At the DFT (PBEsol) level, Cu2Pd2Pt2FeCr (C222) (remark: not the ground state) shows an energy of mixing from FePtPdCu and CrPtPdCu in the I-4m2 structure of 7.308 meV/atom, a Poisson's ratio (Hill average) of 0.318, a longitudinal speed of sound in a polycrystal of 4.956 km/s, a transverse speed of sound in a polycrystal of 2.559 km/s and an elastic Debye temperature of 359.8 K.